amorphous In-Ga-Zn oxide (In:Ga:Zn = 1:1:4), O atom (bonded to 3 In and 1 Zn; 3.16 Å from the defect) at an O vacancy holding one H (charge -1; as H on metal; the missing O was bonded to 4 Zn; nearest metals Zn at 1.5 Å, Zn at 1.7 Å, In at 2.1 Å, Zn at 2.7 Å and Zn at 3.3 Å)
functional: HSE06 on r²SCAN geometries
remark: such values missed their lab check; a learned potential made the glass; it may ionize in a larger cell; metals trap two of the electrons, and in HSE06 such forms are almost never as stable as charge +1
C_Q (e²qQ/h) of ¹⁷O: 2.62 MHz

a-Ga2O3, O atom (neighbours Ga at 1.76 Å (which has 4 O), Ga at 1.81 Å (4 O); 2.56 Å from the defect) at an O vacancy holding one H (charge -1; as H on metal; the missing O was bonded to 3 Ga; nearest metals Ga at 1.5 Å, Ga at 1.7 Å, Ga at 2.2 Å, Ga at 2.9 Å and Ga at 3.4 Å)
functional: LAK on r²SCAN geometries
remark: such values missed their lab check; a learned potential made the glass; metals trap two of the electrons, and in HSE06 such forms are almost never as stable as charge +1; includes a lasting rearrangement of the glass
C_Q (e²qQ/h) of ¹⁷O: -5.09 MHz
EFG asymmetry parameter η: 0.72

amorphous In-Ga-Zn-O (In:Ga:Zn = 4:1:1), O atom (bonded to 3 In at 2.07 to 2.16 Å), undefected host, quenched structure no. 1
functional: r²SCAN with semicore states
remark: such values missed their lab check; a learned potential made the glass
C_Q (e²qQ/h) of ¹⁷O: 2.42 MHz

a-InGaZnO4 model prepared by cooling at 270 K/ps, O atom (bonded to 3 In; 2.87 Å from the defect) at an O vacancy holding one H (charge +1; as H on metal; the missing O was bonded to 1 In, 1 Ga and 2 Zn; nearest metals Ga at 1.9 Å, Zn at 2.4 Å, Zn at 2.5 Å, In at 2.8 Å and Ga at 3.3 Å)
functional: LAK on r²SCAN geometries
remark: such values missed their lab check; a learned potential made the glass
C_Q (e²qQ/h) of ¹⁷O: 3.37 MHz

amorphous Ga-Zn oxide (Ga:Zn = 2:1), O atom (bonded to 3 Ga; 3.82 Å from the defect) at an O vacancy (charge +2; the missing O was bonded to 3 Ga; nearest metals Ga at 2.0 Å, Ga at 2.2 Å, Ga at 2.4 Å, Zn at 3.1 Å and Ga at 3.1 Å)
functional: r2SCAN
remark: such values missed their lab check; a learned potential made the glass
C_Q (e²qQ/h) of ¹⁷O: 6.26 MHz
EFG asymmetry parameter η: 0.20

amorphous In-Ga-Zn-O (In:Ga:Zn = 1:3:6), O atom (bonded to 2 Ga and 1 Zn; 2.97 Å from the defect) at interstitial H (charge -1; as H on metal; nearest metals Ga at 1.6 Å, Ga at 2.3 Å, Zn at 2.6 Å, Zn at 3.1 Å and Zn at 3.3 Å)
functional: LAK on r²SCAN geometries
remark: such values missed their lab check; a learned potential made the glass; usually not the lowest form at this charge
C_Q (e²qQ/h) of ¹⁷O: 4.54 MHz

amorphous In-Ga-Zn oxide (In:Ga:Zn = 5:1:6), O atom (bonded to 1 Ga and 3 Zn; 3.87 Å from the defect) at an O vacancy (charge +2; the missing O was bonded to 1 In, 1 Ga and 2 Zn; nearest metals Zn at 2.0 Å, Ga at 2.1 Å, In at 2.3 Å, Zn at 2.8 Å and Zn at 3.0 Å)
functional: HSE06 on r²SCAN geometries
remark: such values missed their lab check; a learned potential made the glass
C_Q (e²qQ/h) of ¹⁷O: 4.18 MHz

amorphous In-Ga-Zn-O (In:Ga:Zn = 2:1:1), O atom (bonded to 4 In; 3.63 Å from the defect) at an O vacancy holding one H (charge +1; as H on metal; the missing O was bonded to 1 In and 2 Ga; nearest metals Ga at 1.8 Å, In at 2.0 Å, Ga at 2.7 Å, Zn at 3.2 Å and In at 3.3 Å)
functional: r2SCAN
remark: such values missed their lab check; a learned potential made the glass
C_Q (e²qQ/h) of ¹⁷O: -2.55 MHz
EFG asymmetry parameter η: 0.34